Simulation summary

We ran DFT-r2SCAN on orthorhombic BaSrGeO4 in P212121 and found that its shortest Ge–O distance is 1.74 angstrom, its shortest Sr–O distance is 2.47 angstrom and its shortest Ba–O distance is 2.51 angstrom.
When monoclinic BiBO3 in P21/c is calculated with DFT-r2SCAN, the shortest B–O distance is 1.37 angstrom and the shortest Bi–O distance is 2.17 angstrom.
When hexagonal HfI3 in P63/mcm is calculated with r2SCAN+rVV10, the shortest Hf–I distance is 2.88 angstrom.
We ran r2SCAN+rVV10 on Y6PdBr10 in P-1 and found that its shortest Y–Pd distance is 2.68 angstrom and its shortest Y–Br distance is 2.81 angstrom.
We ran r2SCAN+rVV10 on rhombohedral Bi2Sb2Te3Se3 in R3m and found that its shortest Bi–Se distance is 2.87 angstrom, its shortest Sb–Te distance is 2.97 angstrom, its shortest Bi–Te distance is 3.03 angstrom and its shortest Sb–Se distance is 3.03 angstrom.
We ran r2SCAN+rVV10 on Cu2GaAlTe4 in I-42m and found that its shortest Cu–Te distance is 2.55 angstrom, its shortest Al–Te distance is 2.64 angstrom and its shortest Ga–Te distance is 2.65 angstrom.
When monoclinic AsTeSe3 in P21/m is calculated with r2SCAN+rVV10, the shortest As–Se distance is 2.50 angstrom and the shortest Te–Se distance is 2.66 angstrom.
When trigonal BaGa2H2 in P-3m1 is calculated with DFT-r2SCAN, the shortest Ga–H distance is 1.67 angstrom and the shortest Ba–H distance is 2.69 angstrom.
We ran r2SCAN+U on monoclinic Ti3V5O16 in Cm and found that its shortest V–O distance is 1.84 angstrom and its shortest Ti–O distance is 1.91 angstrom.
When AgNiCo3O8 in C2/m is calculated with r2SCAN+U, the shortest Co–O distance is 1.87 angstrom, the shortest Ni–O distance is 1.87 angstrom and the shortest Ag–O distance is 2.18 angstrom.
We ran r2SCAN+U on tetragonal SrLaCrO4 in I4mm and found that its shortest Cr–O distance is 1.94 angstrom, its shortest La–O distance is 2.36 angstrom and its shortest Sr–O distance is 2.43 angstrom.
When orthorhombic BaZnOS in Cmcm is calculated with DFT-r2SCAN, the shortest Zn–O distance is 1.98 angstrom, the shortest Zn–S distance is 2.32 angstrom and the shortest Ba–O distance is 2.86 angstrom.